At the WC level, YCrGe₃ [P6₃/mmc] shows a volume of 17.5 Å³ per atom. According to PBE+D3(BJ), Al2PSb [P-4m2] has a volume of 24.3 Å³ per atom. At the SevenNet-0 (machine-learned potential) level, Nb₂CIn MAX phase shows a volume of 16.2 Å³ per atom. According to PBEsol, HfGeSi₂O₈ [Pm] has a volume of 9.4 Å³ per atom. At the PBE level, IrIn₂ [Fddd] (-1.6% biaxial strain in the (010) plane) shows a volume of 20.2 Å³ per atom. According to PBE+D3(BJ)+SOC, Li5BiO [F-43m] (at 8 GPa) has a volume of 13.5 Å³ per atom. According to rVV10, MoSnS₄ [P-6m2] has a volume of 20.7 Å³ per atom. At the PBEsol level, CaCuSnO₄ [I4mm] shows a volume of 11.7 Å³ per atom. At the AM05 level, Cd₂ZnS₃ [I-4m2] (+3% biaxial strain in the (001) plane) shows a volume of 23.8 Å³ per atom. At the MACE-MPA-0 (machine-learned potential) level, NiSiN₂ [P3m1] shows a volume of 10.0 Å³ per atom. At the rev-vdW-DF2 level, Ge2SSe [Pmn21] (+1.6% biaxial strain in the (010) plane) shows a volume of 22.7 Å³ per atom. According to PBE, In₅AlP₆ [Pm] (+1% biaxial strain in the (001) plane) has a volume of 25.8 Å³ per atom.